Calculated properties

Formula; Space group; Functional; Implicit (volume expansion) part of the temperature derivative of the energy gap at 300 K [meV/K]; Lattice expansion contribution to the zero-point renormalization of the band gap [meV]; ΔEg(300 K) from thermal expansion (incl. zero-point) [meV]
Cu2CdSiTeS3; Cm; r2SCAN; -0.12; -22; -43